First-principles data

| Crystal | Symmetry | Functional | Workfunction [eV] |
|---|---|---|---|
| (103) RaY2O2 surface | I4/mmm | r2SCAN+rVV10 | 2.7 |
| (001) LiTiO2 surface | I41/amd | DFT-r2SCAN | 2.3 |